Simulation summary

Hf₃PdPt₂In₂Al (Amm2) | r²SCAN | elastic constant C11 187 GPa | elastic constant C12 112 GPa | elastic constant C13 131 GPa | elastic constant C22 257 GPa | elastic constant C23 102 GPa | elastic constant C33 251 GPa
Zr₃Zn₂ (C2/m) | r²SCAN | CIELAB lightness L* 79 | CIELAB a* 0.00 | colour coordinate b* 0.00 | CIELAB chroma C* 0.00
rubidium polyphosphate (Cmcm) | r²SCAN | principal component of the electric field gradient at the rubidium site -4.95 ×10²¹ V/m² | quadrupole asymmetry parameter for rubidium 0.56 | unsigned quadrupole coupling constant (QCC) of Rb 16.0 MHz | position of the highest-frequency peak in the rubidium NQR spectrum 8.40 MHz | principal component of the electric field gradient at the phosphorus site -9.17 ×10²¹ V/m² | quadrupole asymmetry parameter for phosphorus 0.54
Mn₅TiO₁₂ (C2/m) | r2SCAN+U+rVV10 | 3d-projected electron count per Mn site in the occupied bands 4.8 | occupied Mn 3d band centre relative to the VBM -3.82 eV | 3d-projected electron count per Ti site in the occupied bands 1.9 | occupied Ti 3d band centre relative to the VBM -3.47 eV | 2p-projected electron count per O site in the occupied bands 4.8 | occupied O 2p band centre relative to the VBM -2.78 eV
La₂Rh₄GaSn₃ (P4̄m2) | r²SCAN | Sn 5p partial density of states at the Fermi level per eV per Sn atom 0.47
Na₅AuSe₁₂ (P2₁) | r2SCAN+rVV10 | effective hole mass parallel to b 1.6 m₀ | hole effective mass at 19° from [101] 1.7 m₀ | hole effective mass at 10° from [101̄] 4.2 m₀
K₂Mg₂Nb₄O₁₃ (C2/m) | r²SCAN | electron effective mass me* along the b direction 0.87 m₀
Ba₂GaAl₄Si₃ (P4̄m2) | r²SCAN | real relative permittivity (n² − k²) at 633 nm 5.8 | imaginary permittivity ε″ at 633 nm 20